ZnO [P63mc], wurtzite structure, in biaxial tension in (11-20), equal strains in the plane, free along its normal by PBEsol -> mean in-plane true stress (at 0.8% biaxial strain) 1.49 GPa, mean in-plane true stress (at 2% biaxial strain) 3.92 GPa, mean in-plane true stress (at 4% biaxial strain) 8.15 GPa, mean in-plane true stress (at 6% biaxial strain) 12.4 GPa, mean in-plane true stress (at 8% biaxial strain) 16.4 GPa, mean in-plane true stress (at 10% biaxial strain) 20.0 GPa
TaLiO$_3$ [R3c], LiNbO3-type structure, in biaxial tension in (11-20), equal strains in the plane, free along its normal by r2SCAN (remark: past the first instability in r2SCAN) -> mean in-plane true stress (at 16.5% biaxial strain) 16.8 GPa, mean in-plane true stress (at 17% biaxial strain) 16.3 GPa, mean in-plane true stress (at 18% biaxial strain) 8.98 GPa
PtAl2 [Fm-3m], fluorite-type structure, in biaxial tension in (111), equal strains in the plane, free along its normal by PBEsol (remark: past the first instability in r2SCAN) -> mean in-plane true stress (at 20% biaxial strain) 23.0 GPa, mean in-plane true stress (at 22% biaxial strain) 17.3 GPa
SiC [F$\bar{4}$3m], in biaxial tension in (100), equal strains in the plane, free along its normal by r2SCAN -> mean in-plane true stress (at 0.8% biaxial strain) 3.60 GPa, mean in-plane true stress (at 2% biaxial strain) 8.64 GPa, mean in-plane true stress (at 4% biaxial strain) 16.2 GPa, mean in-plane true stress (at 6% biaxial strain) 22.8 GPa, mean in-plane true stress (at 8% biaxial strain) 28.6 GPa, mean in-plane true stress (at 10% biaxial strain) 33.7 GPa